| Crystal | System | Theory | Remark | Result |
|---|---|---|---|---|
| added N atom at a regular Ge-Ge bond near the GeO2/Ge(001) interface | Ge side of interface 1, d = 1.1 Å | r2SCAN meta-GGA | one site in one model; the defect moves or rebonds away from this site; includes a wider rearrangement of the stack; not checked against measurements | binding energy (positive if bound) relative to a free N atom (Fermi level at the VBM of Ge) 3.67 eV; binding energy (positive if bound) relative to a free N atom (Fermi level at mid-gap of Ge) 3.53 eV |
| an O vacancy with added N near the interface of amorphous HfO2 on amorphous Al2O3 | 0.1 Å into the amorphous Al2O3 from interface 1 | HISS | one site in one model; the defect moves or rebonds away from this site; a lower structure may be missing; a nearby site is lower; a lower state of another sort isn't counted; includes a wider rearrangement of the stack; an unsure charge correction; its depth differs with its charge; not checked against measurements | binding energy (positive if bound) relative to a free N atom (Fermi level at the VBM of amorphous HfO2) 6.35 eV |
| O vacancy with added N near the amorphous HfO2/amorphous InGaZn4O7 interface | 1.8 angstroms inside the InGaZn4O7 (amorphous) from interface 1 | HISS | one site in one model; a lower structure may be missing; the defect moves or rebonds away from this site; includes a wider rearrangement of the stack; not checked against measurements | binding energy (positive if bound) relative to a free N atom (Fermi level at the VBM of amorphous InGaZn4O7) 8.41 eV; binding energy (positive if bound) relative to a free N atom (Fermi level at mid-gap of amorphous InGaZn4O7) 3.48 eV |
| O vacancy with added N near the amorphous HfO2/amorphous InGa3Zn2O8 interface | 1.4 angstroms inside the InGa3Zn2O8 (amorphous) from interface 1 | HSE06 hybrid DFT | one site in one model; includes a wider rearrangement of the stack; a lower state of another sort isn't counted; a lower structure may be missing; an unsure charge correction; not checked against measurements | binding energy (positive if bound) relative to a free N atom (charge +2 before and after) 2.19 eV |